{"formula": "Y3MgIn2", "sg": "Cmmm", "xc": "r2SCAN+rVV10", "magnetic moment [μB/atom]": 0.0}
{"formula": "ordered HgTe0.75Se0.25", "sg": "No. 31", "xc": "r2SCAN+rVV10", "elongation of the equilibrium shape": 1.54, "flatness of the equilibrium shape": 1.04, "share of the equilibrium shape on its main form of face [%]": 21, "mean surface energy of the equilibrium shape [J/m²]": 0.259, "formation energy of a 5 nm particle [eV per atom]": -0.098, "sphericity of the equilibrium shape": 0.92}
{"formula": "FeNd3O6", "sg": "No. 36", "xc": "r2SCAN+U", "bulk modulus [GPa]": 136}
{"formula": "Nb5Ra5O17", "sg": "No. 71", "xc": "r2SCAN", "density [g/cm³]": 7.67, "energy above competing phases [meV/atom]": 23, "cohesive energy [eV/atom]": 6.32, "states at Fermi level [per eV per atom]": 0.10}
{"formula": "Mo17RuN36 (0 1 0)", "sg": "No. 8", "xc": "r2SCAN", "surface energy [J/m2]": 2.7}
{"formula": "Ba2AgO3", "sg": "Immm", "xc": "r2SCAN", "density [g/cm³]": 6.55, "energy above competing phases [meV/atom]": -44, "cohesive energy [eV/atom]": 4.62}
{"formula": "sodium indium tungstate", "sg": "No. 13", "xc": "r2SCAN+rVV10", "holes' least distance to the next band, among the states near their edge [eV]": 0.04, "hole mass in the lightest direction [mₑ]": 1.91, "hole mass in the heaviest direction [mₑ]": 20.08, "distance from the holes' edge to the other spin's [eV]": 0.00, "holes' distance to the next band at their edge [eV]": 0.22}
{"formula": "TaBaO3 (1 1 1)", "sg": "No. 221", "xc": "r2SCAN+rVV10", "surface energy [J/m2]": 1.7}
{"formula": "Fe3Zr (10-10)", "sg": "No. 194", "xc": "RPBE", "adsorption energy of H by RPBE [eV]": -0.81, "adsorption energy of Cl by RPBE [eV]": -2.39, "adsorption energy of H less that of Cl by RPBE [eV]": 1.57}
{"formula": "AlCd2AgS4", "sg": "No. 121", "xc": "r2SCAN+rVV10", "magnetic moment [μB/atom]": 0.0}
{"formula": "SnGa4S4", "sg": "No. 205", "xc": "r2SCAN", "volume [Å³/atom]": 23}
{"formula": "FeNi2SbO6 (11-23)", "sg": "No. 146", "xc": "r2SCAN+U", "remark": "may be polar", "surface energy [J/m2]": 1.5}
{"formula": "TaLa2N3", "sg": "No. 15", "xc": "r2SCAN", "magnetic moment [μB/atom]": 0.0}
{"formula": "In2Te2S", "sg": "No. 44", "xc": "the study of doping limits (r2SCAN, against HSE06's band edges)", "p-type doping limit above the valence-band top [eV]": 0.60}
{"formula": "galena (lead sulfide)", "xc": "r2SCAN+rVV10", "formation energy [eV/atom]": -0.7, "experimental value": "formation enthalpy -24 kcal/mol (galena, 298 K)"}
{"formula": "Pt3La4Te", "sg": "No. 194", "xc": "r2SCAN", "volume [Å³/atom]": 29}
{"formula": "Nb5Ta7", "sg": "No. 65", "xc": "r2SCAN", "density [g/cm³]": 13.30, "energy above competing phases [meV/atom]": 5, "cohesive energy [eV/atom]": 7.28, "states at Fermi level [per eV per atom]": 1.33}
{"formula": "Sc2GeTe4", "sg": "No. 166", "xc": "r2SCAN+rVV10", "volume [Å³/atom]": 29}
{"formula": "InRbO", "sg": "No. 12", "xc": "optB86b-vdW", "volume [Å³/atom]": 25}
{"formula": "ZnGa(HPO4)(PO4)·2H2O", "sg": "P21", "case": "no spin", "xc": "r2SCAN+rVV10", "density [g/cm³]": 3.26, "cohesive energy [eV/atom]": 4.55}
{"formula": "Cs3In2Br7", "sg": "I4/mmm", "xc": "r2SCAN", "shear modulus [GPa]": 7, "Young's modulus [GPa]": 18}
{"formula": "In2Lu", "sg": "No. 65", "xc": "r2SCAN+rVV10", "calculated band gap [eV]": 0.0}
{"formula": "IrTcTi2 (2 1 1)", "sg": "No. 225", "xc": "r2SCAN+rVV10", "work function [eV]": 3.8}
{"formula": "Sn3TiCu8S12 (1 2 -1)", "sg": "No. 1", "xc": "r2SCAN", "remark": "may be polar", "surface energy [J/m2]": 0.4}